At the MACE-MPA-0 (machine-learned potential) level, the Mn-Ir compound MnIr₂ (space group Cmmm) shows a lowest zone-centre optic mode frequency (negative when imaginary) of 96.70 1/cm.
At the DFT-PBEsol level, Li2GaBSe4 (space group I-4) (on the lattice of Li2GaBS4) shows a lowest zone-centre optic mode frequency (negative when imaginary) of 56.66 1/cm, a ⟨ε∞⟩ of 6.571, a polarization-averaged long-wavelength refractive index of 2.563 and an optical anisotropy Δn (ne − no) of 0.019.
According to PET-OMat-S (machine-learned potential), the Y-Cu-Au compound Y₁₀CuAu (space group I4/mmm) (same cell size and shape as La₁₀CuAu) has a lowest zone-centre optic mode frequency (negative when imaginary) of 31.85 1/cm.
At the PET-MAD-S 1.6 (machine-learned potential) level, MoSi₅C₆ (space group P3m1) shows a lowest zone-centre optic mode frequency (negative when imaginary) of 99.82 1/cm.
At the MACE-MPA-0 (machine-learned potential) level, Hg3ZnS3Se (space group P3m1) (on the lattice of Cd3ZnS3Se) shows a lowest zone-centre optic mode frequency (negative when imaginary) of 17.89 1/cm.
According to DFT-HSE06, ScRu₂GeP (space group I4mm) (same cell size and shape as LaRu₂GeP) has a lowest zone-centre optic mode frequency (negative when imaginary) of 79.62 1/cm.
At the PET-MAD-S 1.6 (machine-learned potential) level, chalcopyrite ZnSnAs2 (space group I-42d) (+1% biaxial strain in the (001) plane, other dimensions held) shows a lowest zone-centre optic mode frequency (negative when imaginary) of 73.08 1/cm.
At the DFT-r2SCAN level, magnesium cadmium selenide (Mg₃CdSe₄) (space group Cmmm) shows a lowest zone-centre optic mode frequency (negative when imaginary) of 65.71 1/cm, a κl,avg (300 K) of 2.842 W m⁻¹ K⁻¹ and an average κL at room temperature (isotopically pure) of 2.872 W m⁻¹ K⁻¹.
According to DFT-r2SCAN, the Hf-Ni-Au compound HfNi₄Au (space group F-43m) has a lowest zone-centre optic mode frequency (negative when imaginary) of 123.2 1/cm.
According to DFT-PBEsol, Ca2AgAl7 (space group P4mm) has a lowest zone-centre optic mode frequency (negative when imaginary) of 83.99 1/cm, a basal-plane ρe-ph at room temperature of 9.263 μΩ-cm, a c-axis electron-phonon resistivity at room temperature of 132.7 μΩ-cm, an electron-phonon mass enhancement parameter λ of 0.194 and a mean free path le of conduction electrons at room temperature of 18.63 nm.
According to DFT-r2SCAN, InAl₄N₃As₂ (space group R3m) (same cell size and shape as InGa₄N₃As₂) has a lowest zone-centre optic mode frequency (negative when imaginary) of 51.75 1/cm.
At the DFT (LDA) level, MnAl (space group Pm-3m) (+2% biaxial strain in the (111) plane, other dimensions held) shows a lowest zone-centre optic mode frequency (negative when imaginary) of 321.5 1/cm.
At the PET-OMat-S+D3(BJ) (machine-learned potential) level, Ga₃AlAs₃Sb (space group R3m) (+2.4% [0001]/[1-100] shear strain) shows a lowest zone-centre optic mode frequency (negative when imaginary) of 39.46 1/cm.
According to SevenNet-l3i5 (machine-learned potential), barium ruthenium oxide (BaRu₂O₆) (space group P-31m) has a lowest zone-centre optic mode frequency (negative when imaginary) of 87.54 1/cm.
At the DFT-PBEsol level, sodium scandium lead oxide (NaScPb₂O₆) (space group R3) shows a lowest zone-centre optic mode frequency (negative when imaginary) of 119.7 1/cm.
According to PET-OMAD-S (machine-learned potential), the Ta-Nb-Rh-In compound Ta₃NbRh₄In₂ (space group Amm2) (under biaxial strain of +0.8% in the (010) plane) has a lowest zone-centre optic mode frequency (negative when imaginary) of 86.38 1/cm.
According to r2SCAN+rVV10, rhombohedral graphite (C) (space group R-3m) (at 4 GPa) has a lowest zone-centre optic mode frequency (negative when imaginary) of 871.5 1/cm.
According to DFT-PBEsol, the Ti-Co-Cu compound Ti₃Co₂Cu (space group P4/mmm) (under biaxial strain of +1.5% in the (001) plane) has a lowest zone-centre optic mode frequency (negative when imaginary) of 76.92 1/cm.
At the DFT-PBEsol level, cesium magnesium arsenide (CsMgAs) (space group P4/nmm) shows a lowest zone-centre optic mode frequency (negative when imaginary) of 57.36 1/cm.
According to DFT-PBEsol, In₂PAs (space group R3m) has a lowest zone-centre optic mode frequency (negative when imaginary) of 36.29 1/cm.
According to EAM (force field), the Ti-Al compound Ti₅Al₂ (space group C2/m) (under 6 GPa pressure) (remark: doubtful: it relaxed to a cell whose proportions differ from the given one's by over 8%) has a lowest zone-centre optic mode frequency (negative when imaginary) of 153.2 1/cm.
According to DFT-PBEsol, SrCaZn2Cl8 (space group I-4) (+1.8% shear strain between [001] and [110]) has a lowest zone-centre optic mode frequency (negative when imaginary) of 59.82 1/cm, a ⟨ε∞⟩ of 3.379 and a polarization-averaged long-wavelength refractive index of 1.838.
At the DFT-PBEsol level, zinc mercury sulfide (Zn₃HgS₄) (space group Cmmm) shows a lowest zone-centre optic mode frequency (negative when imaginary) of -96.91 1/cm.
At the HSE06+D3(BJ) level, SnBr₂I₂ (space group C2/c) shows a lowest zone-centre optic mode frequency (negative when imaginary) of 21.12 1/cm.
At the DFT-HSE06 level, Na₂Ga₂OSe₃ (space group C2) shows a lowest zone-centre optic mode frequency (negative when imaginary) of 63.56 1/cm.
According to DFT-r2SCAN, LaNiO4 (space group P-1) (remark: doubtful: this method may have relaxed the cell to another structure than the given one) has a lowest zone-centre optic mode frequency (negative when imaginary) of 82.66 1/cm.
According to r2SCAN+D3(BJ), SiH₃Br (space group Cmc2₁) (under 2 GPa pressure) has a lowest zone-centre optic mode frequency (negative when imaginary) of 49.65 1/cm.
According to DFT-PBEsol, MgZnCdSnSe₄ (space group I-4) has a lowest zone-centre optic mode frequency (negative when imaginary) of 39.43 1/cm, a ⟨ε∞⟩ of 7.834 and a polarization-averaged long-wavelength refractive index of 2.799.
At the DFT-HSE06 level, VGe2 (space group I4/mmm) (+3.6% shear strain between [001] and [110]) shows a lowest zone-centre optic mode frequency (negative when imaginary) of 169.1 1/cm.
According to DFT-PBEsol, MgPb3SeSTe2 (space group Pm) has a lowest zone-centre optic mode frequency (negative when imaginary) of 26.86 1/cm.
According to MACE-MPA-0 (machine-learned potential), the V-Cu-Pd compound VCuPd₂ (space group I-4m2) has a lowest zone-centre optic mode frequency (negative when imaginary) of 129.9 1/cm.
According to DFT (LDA), the Ca-Zn-Ni compound Ca₂ZnNi₂ (space group Immm) has a lowest zone-centre optic mode frequency (negative when imaginary) of 124.6 1/cm.